Calculations on cubic O8SiSn6 (F-43m, #216) with sX-LDA yield a theoretical E_g of 1.82 eV.

Calculations on RbLiCdS2 (I-4m2) with M06-SX yield a theoretical E_g of 3.17 eV.

With HSE06, we obtain for rhombohedral MgN2V (R-3m, #166) a theoretical E_g of 0.00 eV.

With HSE06, we obtain for scheelite-type zirconium germanate (+0.8% (100) biaxial strain) a theoretical E_g of 5.74 eV.

With HSE06, we obtain for MnAlPb (Pnma) a theoretical E_g of 0.00 eV.

With HSE06+D3, we obtain for SnCl3Br (Pmn21) (at 3 GPa) a theoretical E_g of 3.99 eV.

With r²SCAN+rVV10, we obtain for CaZr2Ir2 (I4/mmm) a theoretical E_g of 0.00 eV.

With r²SCAN+SOC, we obtain for rhombohedral AuIr2Sc4 (R-3m, #166) a theoretical E_g of 0.00 eV.

Calculations on orthorhombic AuC2N3 (Cmcm, #63) (+2.4% (001) biaxial strain) with DD-RSH-CAM (remark: doubtful: the step to a band edge, which was taken from another method's bands, may not hold here) yield a theoretical E_g of 4.98 eV.

Calculations on monoclinic PtV5 (C2/m, #12) (at the lattice parameters of Ta5Pt) with HSE06 yield a theoretical E_g of 0.00 eV.

With LDA, we obtain for trigonal AlGaNP (P3m1, #156) (uniaxially strained by +3% along [0001]) a theoretical E_g of 0.00 eV.

With HSE06, we obtain for monoclinic Cl2K (C2/m, #12) a theoretical E_g of 3.78 eV.

Calculations on monoclinic S8Sn2TiW (C2/m, #12) with AM05 yield a theoretical E_g of 0.00 eV.

With HSE06, we obtain for orthorhombic CuV5 (Cmmm, #65) a theoretical E_g of 0.00 eV.

Calculations on Ir4NiSi2 (R-3m) (+3% biaxial strain in the (0001) plane) with rMGGAC yield a theoretical E_g of 0.00 eV.

With r²SCANh, we obtain for Hg3Zn3Se4Te2 (Cm) a theoretical E_g of 0.82 eV.

With HSE06, we obtain for tetragonal ordered Mg0.5Cd0.5S (I-42d, #122) a theoretical E_g of 3.22 eV.

As measured, Ca2SnO4 (Pbam) at ambient pressure has a band gap of 5.05 eV. With HSE06, we obtain for orthorhombic Ca2SnO4 (calcium orthostannate) (Pbam, #55) (at 3 gigapascals) a theoretical E_g of 4.65 eV.

Calculations on orthorhombic As2GeRb2 (Ibam, #72) with HSE06 yield a theoretical E_g of 1.55 eV.

Calculations on orthorhombic B3N2P (Imm2, #44) (+2.4% (100) biaxial strain) with GFN1-xTB (tight binding) yield a theoretical E_g of 2.82 eV.

Calculations on KAuO2 (Cmcm) (+1.5% biaxial strain in the (001) plane) with HSE06 yield a theoretical E_g of 3.23 eV.

With HSE06, we obtain for hexagonal HfPtSi (P-62m, #189) a theoretical E_g of 0.00 eV.

As measured, SbTi3 (Pm-3n) has a band gap of 0 eV (A15, a metal, no gap). Calculations on cubic SbTi3 (Pm-3n, #223) with PBEsol+DMFT yield a theoretical E_g of 0.00 eV.

Calculations on orthorhombic CoZr3 (Cmcm, #63) (+2.25% [010]/[001] shear strain) with HSE03 yield a theoretical E_g of 0.00 eV.

With SCAN, we obtain for ZrRh2Ag (P4/mmm) a theoretical E_g of 0.00 eV.

With HSEsol, we obtain for tetragonal HfNi2Si2 (I4/mmm, #139) (at 20 gigapascals) a theoretical E_g of 0.00 eV.

Calculations on Sn3Ge2Te10 (P-3m1) with HSE06 yield a theoretical E_g of 0.00 eV.

Calculations on ZnCd2 (Fm-3m) with HSE06 yield a theoretical E_g of 0.00 eV.

With PBEsol, we obtain for rhombohedral Pb3Se2Sn2Te3 (R3m, #160) (uniaxially strained by -0.8% along [1-100]) (remark: doubtful: the gap is so narrow that the bands may be crossed or inverted) a theoretical E_g of 0.05 eV.

Calculations on trigonal ordered Mg0.5Hg0.5S0.75Se0.25 (P3m1, #156) (at the lattice parameters of Mg2Cd2S3Se) with r2SCAN yield a theoretical E_g of 0.71 eV.

Calculations on orthorhombic ordered LaRuSi0.5Ge0.5 (Imma, #74) with HISS yield a theoretical E_g of 0.00 eV.

Calculations on AlBAs2 (R3m) (-1% uniaxial strain along [1-100]) with CAM-B3LYP (remark: doubtful: the step to a band edge, which was taken from another method's bands, may not hold here) yield a theoretical E_g of 3.97 eV.